First-principles data

We ran transition-state theory with Eckart tunneling on PW6B95-D3(BJ)//ωB97X-D3(BJ) on the gas-phase protolysis WH2Cp2 + PH3 → WH2(PH2)Cp + CpH (remark: the same calculation in ωB97M-V missed its lab check on rates) and found that its log10 of the rate constant in cm³ molecule⁻¹ s⁻¹ (100 °C, high-pressure limit) is -40.9, its log10 of the rate constant in cm³ molecule⁻¹ s⁻¹ (200 °C, high-pressure limit) is -34.7, its log10 of the rate constant in cm³ molecule⁻¹ s⁻¹ (300 °C, high-pressure limit) is -31.0 and its log10 of the rate constant in cm³ molecule⁻¹ s⁻¹ (400 °C, high-pressure limit) is -28.3.
We ran PBEsol on the band of the torsion of OH bonded to Si (one mode per cell) at the reacting site before the step O-Hf(OMe)3* → O-HfH(OMe)2* + H2C=O (earlier: Hf(OMe)4 monomer binds at O-H and loses OMe as MeOH) on α-cristobalite SiO2(101) surface with 4.9 single silanol groups per nm² (cell covering 1.6 square nanometres) (remark: not checked against measurements; rough, from few k-points) and found that its infrared intensity (per cell, summed over both in-plane directions) is 24 km/mol.
We ran optB88-vdW//rev-vdW-DF2 on N-precovered Ir(111) (3.9 N per nm²) with adsorbed HCN (1.03 nm² of surface per periodic cell) (remark: the same calculation in rev-vdW-DF2 missed its lab check on clean surfaces) and found that its adsorption energy (negative if bound) is -1.04 eV and its change in adsorption energy from the clean surface (positive if weaker) is 0.24 eV.
We ran ωB97X-D3(BJ) on the protolytic elimination of CH4 from SiH(CH3)2(OH) + H2O to form SiH(CH3)(OH)2 in the gas phase and found that its Si-O distance (new bond in the first product) is 1.65 Å, its Si-O Mayer bond order (new bond in the first product) is 1.19, its Hirshfeld charge on the Si in the first product is 0.46 e, its H-C distance (new bond in the second product) is 1.10 Å and its H-C Mayer bond order (new bond in the second product) is 1.00.
We ran r2SCAN+rVV10 on rev-vdW-DF2 geometries on an ordered monolayer of the phosphonic acid C6H7O3P (R-PO(OH)2 → RPO3* + H2, R = phenyl) on bare Al(111) (remark: not checked against measurements; a thicker slab binds a little more weakly; a small difference, which magnifies errors; at one density or more, the molecules pull a cation off the surface, and may etch it) and found that its reaction energy per added molecule (on going from 4.15 to 4.84 per nm², negative if favourable) is -8.2 eV.
When a N vacancy neighboring a Fe-for-Ga substitution in wurtzite GaN (P6_3mc) (overall spin moment 4 μB when the defect charge is +2, 5 μB when it is +1) is calculated with HSE06, the transition level above valence band (+2/+1) is 0.74 eV and the transition level below conduction band (+2/+1) is 2.48 eV.
We ran DD-r2SCAN on a Fe-for-Zr substitution in monoclinic ZrO2 (overall spin moment 5 μB when the defect charge is +1, 4 μB when it is 0) (remark: the spin is unsure) and found that its mass-weighted displacement ΔQ between the charge states (+1/0) is 2.88 amu^½ Å and its largest displacement of an atom between the charge states (+1/0) is 0.22 Å.
We ran G0W0@ωB97X-D3(BJ)//ωB97X-D3(BJ) on gaseous GeCl2(NEt2) (name: dichloro(diethylamido)germanium) (remark: not checked against measurements) and found that its binding energy of occupied level 19 (counted from the highest, with levels of like energy grouped) is 16.5 eV, its binding energy of occupied level 20 (counted from the highest, with levels of like energy grouped) is 17.7 eV, its binding energy of occupied level 21 (counted from the highest, with levels of like energy grouped) is 19.7 eV, its binding energy of occupied level 22 (counted from the highest, with levels of like energy grouped) is 21.3 eV, its binding energy of occupied level 23 (counted from the highest, with levels of like energy grouped) is 23.4 eV and its binding energy of occupied level 24 (counted from the highest, with levels of like energy grouped) is 24.5 eV.
We ran binary-encounter-Bethe (BEB) theory on G0W0 levels//ωB97X-D3(BJ) on gaseous C2F5COF (name: pentafluoropropionyl fluoride) (remark: this method missed its lab check) and found that its peak total electron-impact ionization cross section is 12.3 Å².
When an In atom (neighbours O at 2.11, 2.17, 2.23, 2.26, 2.38 and 2.61 Å; H at 1.86 Å; nearest metal Ga at 3.00 Å; 1.86 Å from the defect) at an O vacancy with one H 2.6 Å away (charge -1; as H on metal; the missing O was bonded to 2 In and 1 Ga; the metals nearest to the vacant site are In at 1.4 Å, In at 1.9 Å, Ga at 2.2 Å, In at 3.4 Å and In at 3.4 Å) in a-In-Ga-O (cation ratio In:Ga = 2:1) is calculated with HSE06 on r2SCAN geometries (remark: such values missed their lab check, which had only other elements; a learned potential made the glass; metals trap two of the electrons, and in HSE06 such forms are almost never as stable as charge +1), the quadrupole coupling C_Q of ¹¹⁵In is 249 MHz and the field-gradient asymmetry η is 0.72.
We ran r2SCAN+rVV10 on acetylacetone (enol) adsorbed on graphite(0001) (adsorbed as the whole molecule, 0.77 per square nanometre) and found that its deformation energy of the surface is 0.00 eV, its deformation energy of the adsorbate is 0.00 eV, its interaction energy of the deformed adsorbate and surface is -0.61 eV and its nonlocal dispersion term of the adsorption energy is -0.42 eV.
We ran HSE06 on S migration by the vacancy mechanism in wurtzite BeO (P63mc) (path: the lowest for long-range travel within one plane, on O's site, paired with a vacancy of O, charge +2) (remark: a rival form or path lies close; not checked against measurements) and found that its migration volume (positive if pressure raises the barrier) is 1.0 Å³, its slope of the migration barrier with tensile biaxial strain in the (001) plane is 46 meV/%, its slope of the migration barrier with tensile strain under uniaxial stress along [100] (minimum over orientations) is -40 meV/% and its slope of the migration barrier with tensile strain under uniaxial stress along [100] (maximum over orientations) is 111 meV/%.
When a C atom (bonded to 1 C at 1.46 Å and 3 Si at 1.89 to 1.91 Å; bonded to the added C; 0.3 Å into the 4H-SiC from the interface) at interstitial C (charge -1; spin moment 1 μB; 1.1 Å into the amorphous SiO2 from the interface) in a stack of SiO2/4H-SiC(1-100) interface is calculated with HSE06 (remark: one small model of the interface; includes a wider rearrangement of the stack; atoms move off their sites), the intrinsic-atomic-orbital (IAO) charge of C (ground state) is -0.85 e.
When interstitial Ta in Bi3SbTe6 (R-3m) (an ordered alloy, with the pure elements as reservoirs) is calculated with HSE06 (remark: a lower state may be missing; an unsure finite-size correction; a hybrid suits this metal reservoir poorly; not checked against measurements), the formation energy with Fermi level at valence band top (charge +5) is -0.05 eV.
We ran rev-vdW-DF2 on an ordered monolayer of the alcohol C18H38O (R-OH → RO* + H*, R = octadecyl, H* on a surface anion) on bare tetragonal SrTiO3(001), SrO-ended (4.95 molecules per nm², 3 per cell) and found that its number of gauche bonds in the tails is 0 per cell, its mean number of bonds to the surface is 2 per molecule and its mean bond length from the molecule's O to the surface's Sr is 2.55 Å.
When a N vacancy neighboring a P-for-Si substitution in beta-Si3N4 (N site type: 3 × Si at mean 1.74 Å, spin polarization 1 μB at q = +1 and 0 μB at q = 0) is calculated with r2SCAN + one-dimensional multiphonon theory with HSE06 coupling (remark: one charge is never the lowest (negative U); from an extrapolated curve; such values missed their lab check badly, and real capture can be far faster), the direct multiphonon capture cross-section at 300 K (hole capture at charge 0) is 1.1e-14 cm².
We ran HSE06 on an O vacancy neighboring a N-for-O substitution in cubic Y2O3 (charge 0, spin 1/2, about C1 symmetry, nucleus: Y with 4 O at 2.19 to 2.38 Å and 1 N at 2.20 Å, 3.71 Å from the atom with the most spin) (remark: hardly checked against measurements for such a metal; the orbital term is left out, and may be large; the isotropic part lacks core polarization) and found that its isotropic ⁸⁹Y hyperfine coupling a is -15.1 MHz and its axial ⁸⁹Y hyperfine coupling b (A∥ = a + 2b) is -3.60 MHz.
When the reaction Mo(CH2CHCH2)Cp(CO)2* → MoCp(CO)2* + CH2CHCH2* on Mo(110) precovered with 9.1 CO per nm² (1.75 nm² cell) is calculated with RPBE//rev-vdW-DF2 (remark: the barrier may be far too high, as the path may not begin at the reactant's lowest pose; the reactant is unbound in this method, so this means little), the activation barrier from the adsorbed reactant is 1.04 eV.
We ran binary-encounter-Bethe (BEB) theory on G0W0 levels//ωB97X-D3(BJ) on gaseous AlBr3(C2H4) (name: tribromo(ethylene)aluminium) (remark: not checked against measurements) and found that its electron energy at the peak of the ionization cross section is 62 eV.
We ran harmonic transition-state theory on r2SCAN+rVV10//rev-vdW-DF2 on the elementary step CH3C(CH3)C(CH3)CH3* → CH3C(CH2)C(CH3)CH3* + H* at the Al/Ru-terminated (110) surface of RuAl (remark: the same calculation in rev-vdW-DF2 missed its lab check on barriers; the slab's lower magnetic state isn't used) and found that its log10 of the forward rate constant in s⁻¹ (200 °C) is 9.4, its log10 of the forward rate constant in s⁻¹ (300 °C) is 9.9, its log10 of the forward rate constant in s⁻¹ (400 °C) is 10.3, its log10 of the backward rate constant in s⁻¹ (300 °C, per site at unit coverages) is 2.4 and its log10 of the reaction probability per collision from the gas (300 °C) is 0.0.
We ran HSE06 on r2SCAN+rVV10 geometries on rs-AlN with 4.17 cation% Li and 8.33 cation% Hf (fully relaxed, single Al42Hf4Li2N48 SQS) (remark: this method missed its lab check) and found that its computed band gap (counting any defect levels) is 3.20 eV.
When an In vacancy neighboring a Ti-for-In substitution in bixbyite In2O3 (Ia-3) (charge -2, on the In site with 6 O at 2.18 Å and the In site with 6 O at 2.13 to 2.23 Å, atom: O with 3 In at 2.04 to 2.13 Å, 2.5 Å from the defect) is calculated with HSE06 ΔSCF on r2SCAN geometries (remark: such values missed their lab check), the core-level O 1s binding-energy shift (relative to the perfect crystal) is -1.56 eV.
When Zn-substituted AlP (F-43m, Al-site dopant fraction 6.25%, dopant concentration 1.5×10²¹ cm⁻³) (non-SOC calculation, ordered array of neutral impurities, host at its undoped r2SCAN lattice constants) is calculated with r2SCAN (remark: not checked against measurements), the number of free holes per dopant is 1.
We ran r2SCAN+rVV10//rev-vdW-DF2 on H transfer to the surface (SiHCl3* → SiCl3* + H*) on the Si-terminated (112) slab of tetragonal WSi2 with a preadsorbed Cl layer of 8.0 atoms nm⁻² (1.24 nm² of surface per periodic cell) (remark: the same calculation in rev-vdW-DF2 missed its lab check on clean surfaces' barriers; the surface itself rearranges; counts from the reactant's rearranged layer; the top may be too high, as its layer is in a higher form than the reactant's; may include a further rebuilding of the surface) and found that its energy of the transition state relative to the gas-phase reactant is 2.53 eV.